Computed values

MnPtAl [P63/mmc] by PBEsol → ρ (I ∥ a) at 300 K 12 micro-ohm cm, electrical resistivity along the c axis at 300 K 15 micro-ohm cm
Ti6O [P-31c] by r2SCAN → ρ (I ∥ a) at 300 K 100 micro-ohm cm, electrical resistivity along the c axis at 300 K 87 micro-ohm cm
SrPtSb [P-6m2] by PBEsol + spin-orbit coupling → ρ (I ∥ a) at 300 K 20 micro-ohm cm, electrical resistivity along the c axis at 300 K 100 micro-ohm cm
ε-Fe2N-type W2C by r2SCAN → ρ (I ∥ a) at 300 K 47 micro-ohm cm, electrical resistivity along the c axis at 300 K 45 micro-ohm cm [expt.: W2C (phase not stated): resistivity 80 μΩ cm; W2C (α): resistivity 80 μΩ cm (298 K)]